Simulation summary

With DFT (r2SCAN), we obtain for Sn4Ag (Ccce, No. 68) a volume of 25.7 Å³ per atom.
Calculations on a (110) film of InCu2Hf (~9 Å thick, outermost Cu replaced by Co) with HISS (remark: doubtful: the result may owe much to the strain of another method's geometry) yield a work function of 4.40 eV.